First-principles data

polar orthorhombic (Pca21) Hf0.5Zr0.5O2 with Gd on 6.25% of the cation sites and compensating vacancies on 1.56% of the O sites, (111) film at +2% biaxial strain, one quasi-random Hf15Zr15Gd2O63 cell, single domain, axis 1 the long one and 3 along the polarization as counted from fluorite; r2SCAN meta-GGA (remark: not checked against measurements); out-of-plane d33,f of a substrate-clamped film: -0.38 pm/V
gadolinium-doped ZrO2 in the polar Pca2_1 phase, Gd on 6.25% of cation sites with compensating V_O on 1.56% of O sites, (001) film at -3% biaxial strain, one quasi-random Zr30Gd2O63 cell, single domain, axis 1 the long one and 3 along the polarization as counted from fluorite; DFT (PBEsol) (remark: not checked against measurements; functionals disagree widely); out-of-plane d33,f of a substrate-clamped film: 0.74 pm/V
Y-doped wurtzite Al0.75Sc0.25N with Y on 16.7% of cation sites, (0001) film at 0% biaxial strain, one quasi-random Al28Sc12Y8N48 cell, single domain; DFT (PBEsol) (remark: the same calculation in r2SCAN+rVV10 missed its lab check); out-of-plane d33,f of a substrate-clamped film: 15.88 pm/V
wurtzite Al0.75Sc0.25N with Y on 8.33% of the cation sites, (0001) film at +3% biaxial strain, one quasi-random Al32Sc12Y4N48 cell, single domain; r2SCAN meta-GGA (remark: the same calculation in r2SCAN+rVV10 missed its lab check); out-of-plane d33,f of a substrate-clamped film: 18.32 pm/V
erbium-doped HfO2 in the polar Pca2_1 phase, Er on 6.25% of cation sites with compensating V_O on 1.56% of O sites, (111) film at -2% biaxial strain, one quasi-random Hf30Er2O63 cell, single domain, axis 1 the long one and 3 along the polarization as counted from fluorite; DFT (PBEsol) (remark: not checked against measurements); out-of-plane d33,f of a substrate-clamped film: -2.78 pm/V
lanthanum-doped ZrO2 in the polar Pca2_1 phase, La on 6.25% of cation sites with compensating V_O on 1.56% of O sites, (111) film at -1% biaxial strain, one quasi-random Zr30La2O63 cell, single domain, axis 1 the long one and 3 along the polarization as counted from fluorite; r2SCAN+rVV10 (remark: not checked against measurements); out-of-plane d33,f of a substrate-clamped film: -4.96 pm/V
Sc-doped wurtzite AlN with Sc on 50% of cation sites, (0001) film at -2% biaxial strain, one quasi-random Al24Sc24N48 cell, single domain; r2SCAN meta-GGA (remark: not checked against measurements); out-of-plane d33,f of a substrate-clamped film: 14.72 pm/V
Gd-doped wurtzite GaN with Gd on 33.3% of cation sites, (0001) film at +1% biaxial strain, one quasi-random Ga32Gd16N48 cell, single domain; DFT (PBEsol) (remark: the same calculation in r2SCAN+rVV10 missed its lab check); out-of-plane d33,f of a substrate-clamped film: 9.14 pm/V
wurtzite AlN with La on 8.33% of the cation sites, (0001) film at -2% biaxial strain, one quasi-random Al44La4N48 cell, single domain; DFT-LDA (remark: the same calculation in r2SCAN+rVV10 missed its lab check); out-of-plane d33,f of a substrate-clamped film: 3.58 pm/V
polar orthorhombic (Pca21) Hf0.5Zr0.5O2 with uncompensated vacancies on 3.12% of the O sites, (001) film at +2% biaxial strain, one quasi-random Hf16Zr16O62 cell, single domain, axis 1 the long one and 3 along the polarization as counted from fluorite; r2SCAN meta-GGA (remark: not checked against measurements); out-of-plane d33,f of a substrate-clamped film: -7.27 pm/V
polar orthorhombic (Pca21) HfO2 with Ba on 3.12% of the cation sites and compensating vacancies on 1.56% of the O sites, (111) film at +2% biaxial strain, one quasi-random Hf31BaO63 cell, single domain, axis 1 the long one and 3 along the polarization as counted from fluorite; DFT (PBEsol) (remark: not checked against measurements); out-of-plane d33,f of a substrate-clamped film: -1.50 pm/V
wurtzite GaN with B on 8.33% of the cation sites, (0001) film at -3% biaxial strain, one quasi-random Ga44B4N48 cell, single domain; r2SCAN+rVV10 (remark: this method missed its lab check; functionals disagree widely); out-of-plane d33,f of a substrate-clamped film: 0.13 pm/V